Calculated properties

r2SCAN shifted to the HSE06 gap run on GaYO3 (P6_3/mmc) finished: ordinary refractive index at 589 nm = 1.94, refractive index n_c at 589 nm = 1.92
r2SCAN shifted to the HSE06 gap run on Li2Cs2B2P4O15 (P-1) finished: principal refractive index at 589 nm (21° from b) = 1.56, principal index of refraction at λ = 589 nm with vibration direction 51° from c = 1.56, index of refraction at 589 nm along a principal axis tilted 48° from a = 1.57
r2SCAN+rVV10 shifted to the HSE06 gap run on GeP (Cmc2_1) finished: n_a(589 nm) = 3.64, index of refraction for b-polarized light (589 nm) = 3.75, refractive index n_c at 589 nm = 3.72
r2SCAN shifted to the HSE06 gap run on CeTl2O2F2 (I4/mmm) finished: ordinary refractive index at 589 nm = 2.15, refractive index n_c at 589 nm = 1.99
r2SCAN shifted to the HSE06 gap run on MnAg2GeS4 (Pna2_1) finished: n_a(589 nm) = 2.61, index of refraction for b-polarized light (589 nm) = 2.62, refractive index n_c at 589 nm = 2.65
r2SCAN+rVV10 shifted to the HSE06 gap run on AgC2S2O6F6 (P-1) finished: principal index of refraction at λ = 589 nm with vibration direction 44° from c = 1.59, principal index of refraction at λ = 589 nm with vibration direction 48° from c = 1.93, index of refraction at 589 nm along a principal axis tilted 6° from a = 2.90
r2SCAN+U shifted to the HSE06 gap run on MnVSbO6 (Pbcn) finished: n_a(589 nm) = 2.68, index of refraction for b-polarized light (589 nm) = 2.32, refractive index n_c at 589 nm = 2.52
r2SCAN shifted to the HSE06 gap run on Sc2CuB4O10 (P2_1/c) finished: index of refraction for b-polarized light (589 nm) = 1.83, n_a(589 nm) = 1.87, refractive index n_c at 589 nm = 1.90
r2SCAN shifted to the HSE06 gap+SOC run on LaTl2CsCl6 (R3) finished: ordinary refractive index at 589 nm = 1.82, refractive index n_c at 589 nm = 1.79
r2SCAN shifted to the HSE06 gap run on ordered Hf0.75Zr0.25O2 (P-1) finished: principal refractive index at 589 nm (9° from b) = 2.06, refractive index n_c at 589 nm = 2.13, refractive index at 589 nm for light polarized almost perpendicular to the bc plane = 2.14
r2SCAN+rVV10 shifted to the HSE06 gap run on C16H18ClNO (P-1) finished: principal refractive index at 589 nm (28° from b) = 1.60, index of refraction at 589 nm along a principal axis tilted 40° from a = 1.86, principal index of refraction at λ = 589 nm with vibration direction 47° from c = 1.92
r2SCAN+rVV10 shifted to the HSE06 gap run on In2TeSe2 (I41md) finished: ordinary refractive index at 589 nm = 2.78, refractive index n_c at 589 nm = 2.76
r2SCAN shifted to the HSE06 gap run on GaBiSr2O6 (P2_1/c) finished: principal index of refraction at λ = 589 nm with vibration direction 4° from c = 2.39, index of refraction for b-polarized light (589 nm) = 2.40, refractive index at 589 nm for light polarized almost perpendicular to the bc plane = 2.40
r2SCAN+rVV10 shifted to the HSE06 gap run on C10H4N2S4 (P2_1/c) finished: index of refraction at 589 nm along a principal axis tilted 10° from a = 1.80, principal index of refraction at λ = 589 nm with vibration direction 33° from c = 2.29, index of refraction for b-polarized light (589 nm) = 2.47
r2SCAN+rVV10 shifted to the HSE06 gap run on CaBiS2Cl (C2/m) finished: principal index of refraction at λ = 589 nm with vibration direction 41° from c = 2.37, index of refraction at 589 nm along a principal axis tilted 39° from a = 2.64, index of refraction for b-polarized light (589 nm) = 2.77
r2SCAN+U shifted to the HSE06 gap run on NiSbP2O8 (P2_1/m) finished: refractive index n for 589 nm light polarised nearly perpendicular to (010) = 0.04, principal index of refraction at λ = 589 nm with vibration direction 9° from c = 1.57, refractive index at 589 nm for light polarized almost perpendicular to the bc plane = 1.81